Simulation summary

| crystal | space group | case | method | volume [Å³/atom] |
|---|---|---|---|---|
| BC2P | No. 25 | - | PBEsol | 8 |
| Al2Ga2P3As | No. 6 | uniaxial [100] strain of +0.8% | PBEsol | 21 |
| HgMgSe2 | P63mc | - | PBE+D3(BJ) | 28 |
| CoCu | No. 187 | uniaxial [11-20] strain of -1% | MEAM (force field) | 12 |